Within r2SCAN meta-GGA, orthorhombic calcium thioaluminate (Fddd, orthorhombic) is found to have a frequency of the most intense infrared-active mode of 458 1/cm, a band strength A of the most intense infrared absorption of 780 km/mol per formula unit, a total integrated infrared absorption intensity per unit volume of 21.37 km/mol per Å³, a fraction of the total IR intensity in the strongest line of 24 % and a frequency of the highest optical mode at q = 0 neglecting LO–TO splitting of 530 1/cm.